First-principles data

intermetallic YCu2Ag3 (P6/mmm)
functional: DFT-r2SCAN
crystallographic density Dx: 8.23 g/cc
decomposition energy ΔEd (compound minus competing phases): 133 meV per atom
DOS at the Fermi level: 0.51 per eV per atom

CrBa2S2Br2 (I4/mmm)
functional: r2SCAN+rVV10, averaged at 300 K
average hole effective mass: 3.93 m_0

SCl4 (Cmmm)
functional: r2SCAN+rVV10
formation energy per atom: -0.13 eV per atom

TeO2 (Pna21)
functional: r2SCAN+rVV10
formation energy per atom: -1.11 eV per atom
experiment: TeO2 (P41212): formation enthalpy -77.3 kcal/mol, or -1.12 eV/atom (298 K)

H2O (Cmc21)
functional: GW (G0W0 from r2SCAN)
calculated electronic band gap: 9.95 eV
experiment: H2O (ice, P63/mmc): optical gap 7.4 eV (ultraviolet absorption edge)

lithium beryllium oxide (Li2BeO2) (P-3m1), gap: HSE06, wavelength: 589, thickness: 500
functional: an independent-particle absorption spectrum (r2SCAN+rVV10, shifted to HSE06's gap)
Abbe no.: 63.9

sodium thallium selenide (Na7TlSe2) (I4/mmm)
functional: r2SCAN+rVV10
formation energy per atom: -0.76 eV per atom

lithium strontium nitride (LiSrN) (P4/nmm)
functional: r2SCAN+rVV10
decomposition energy ΔEd (compound minus competing phases): 87 meV per atom

barium niobium oxide (BaNb3O7) (I-4m2)
functional: DFT-r2SCAN
crystallographic density Dx: 6.36 g/cc
decomposition energy ΔEd (compound minus competing phases): 62 meV per atom
E_coh per atom: 6.66 eV per atom
DOS at the Fermi level: 0.15 per eV per atom

thorium nickel silicide (ThNiSi2) (Cmcm)
functional: DFT-r2SCAN
width of the photon-energy interval showing hyperbolic behaviour: 0.00 eV
CIELAB chroma C*ab: 4
lightness L*: 77
a* (+ red, − green): 1
CIE b*: 4
lowest plasma energy ħω_p over all polarisations: 3.06 eV

β-AgI
functional: DFT-r2SCAN
ion-clamped dielectric constant: 4.59
lowest optical phonon frequency at Γ: 18 cm-1
ω_max(Γ) with LO–TO splitting: 116 cm-1
average polar-mode frequency ⟨ω⟩: 97 cm-1
experiment: electronic permittivity 4.2 (β (wurtzite))

TlOH·H2O (Pc)
functional: a switching path
intrinsic coercive field: 19.0 MV/cm

HfPtZn (Cmcm)
functional: PBEsol with the coupling to phonons
γ: 5.34 mJ/(mol K²)

SbF3 (Aea2)
functional: an optimally tuned hybrid (PBE-based)
tuned percentage of short-range HF exchange: 42.3 %
position variance ⟨r²⟩ − ⟨r⟩² of the tuning Wannier function: 2.33 Å²

intermetallic CsPtTl (P21/m), spin-unpolarized
functional: DFT-r2SCAN
atomic volume: 35.4 A^3/atom

barium cerium nitride (BaCeN2) (P63/mmc)
functional: DFT-r2SCAN
relative coherence contribution to the lattice thermal conductivity at 300 K (BTE, r2SCAN): 11 %
ratio of the largest to the smallest principal lattice thermal conductivity at 300 K calculated with r2SCAN: 1.1
lattice thermal conductivity along the least conductive direction at 300 K (r2SCAN): 2.90 W/(m K)
mean relative phonon linewidth at 300 K (r2SCAN): 5.5 %
r2SCAN-BTE phonon thermal conductivity at 300 K, maximised over all directions: 3.12 W/(m K)
phonon mean free path at 50% cumulative lattice thermal conductivity at 300 K (BTE, r2SCAN): 7.0 nm

titanium antimonide (Ti2Sb) (I4/mmm)
functional: r2SCAN, from the Fermi surface
⟨ħω_p⟩: 2.07 eV

CsNaPb2Te3 (R3m)
functional: DFT-r2SCAN
calculated electronic band gap: 1.60 eV

Y2SbS (R-3m)
functional: r2SCAN, for the best-conducting or the mean polarisation
remark: above a zero of ε1 at 1.42 eV that is too damped to count
energy ħω_pl of the lowest plasma resonance (highest-conductivity or mean polarisation): 15.67 eV

cesium thorium oxide (Cs4ThO4) (P42/nmc)
functional: DFT-r2SCAN
formation energy per atom: -2.11 eV per atom

MgVFe4Si2 (P4/mmm)
functional: DFT-r2SCAN
remark: the magnetic order is undecided
max. atomic moment: 0.13 μ_B
saturation magnetic polarisation Js: 0.05 T
Fermi-level spin polarization magnitude: 47 %
energy by which FM order is favored over the best competing order: 1 meV per magnetic atom

AlAsCl8 (F-43m)
functional: r2SCAN+D4
electric field gradient Vzz at the Cl site: 37.33 10²¹ V/m²
asymmetry parameter of the electric field gradient at the chlorine site: 0.00
³⁵Cl nuclear quadrupole resonance frequency: 36.87 MHz
³⁵Cl nuclear quadrupole coupling constant: 73.75 MHz

intermetallic Zr2ZnGa3Al2 (I4mm)
functional: DFT-r2SCAN
net magnetic moment μ: 0.00 μ_B/atom

sodium lithium vanadium oxide (Na2LiVO4) (Pc)
functional: DFT-HSE06
calculated min. direct gap: 5.71 eV